[PBEsol ΔSCF on r2SCAN+rVV10 geometries] clean (110) surface of RuAl, Cl atom (bonded to P; one of 2 alike) of intact adsorbed PCl3, θ = 1.00 nm⁻² (remark: not checked against measurements; at best metastable, as a reacted form is lower): ΔBE(Cl 2p3/2) vs. Cl bonded to P in PCl3(g) (adsorbate-free surface work function Φ added) = -2.68 eV
[HSE06 (partly with r2SCAN force constants) + T-matrix and Boltzmann transport] wurtzite gallium nitride, substitutional As on the N site, 1 × 10²⁰ cm⁻³ defects in the +1 charge state, 1 unpaired electron each, excluding scattering by free carriers (remark: the same calculation in r2SCAN missed its lab check on dopants that give free carriers; the defect's scattering is probably a little low; leaves out scattering by the defect's spin or reorientation; rough, as its electronic state depends on the k-points): mean phonon-defect scattering rate at 1 THz (force-constant perturbation only) = 0.61 ns⁻¹, mean phonon-defect scattering rate at 1.5 THz (force-constant perturbation only) = 3.7 ns⁻¹, mean phonon-defect scattering rate at 2 THz (force-constant perturbation only) = 15 ns⁻¹, mean phonon-defect scattering rate at 3 THz (force-constant perturbation only) = 95 ns⁻¹, mean phonon-defect scattering rate at 4 THz (force-constant perturbation only) = 150 ns⁻¹, mean phonon-defect scattering rate at 6 THz (force-constant perturbation only) = 80 ns⁻¹
[r2SCAN+rVV10//rev-vdW-DF2] overlayer of NO on the N-terminated (10-11) surface of ε-TaN, surface cell area 1.12 nm² (remark: not checked against measurements; the surface itself rearranges; may be too high, as it was run without spin): mean adsorption energy (per adsorbate, negative for favorable adsorption) at a surface density of 5.4 nm⁻² = -3.63 eV
[B3LYP-D4/C-PCM] aqueous cleavage of the Si-Ge bond of Si(OSiH3)(GeH3)2-GeH3 (a cluster model of SiGe under its native oxide) by water, in neat water with 3 additional explicit waters, direct route without adduct formation (remark: this method missed its lab check; ωB97M-V's barriers for Ge and SiGe are far above those from measured etch rates): rise in G at 25 °C evaluated between the same two points as the ωB97M-V barrier = 104.7 kJ mol⁻¹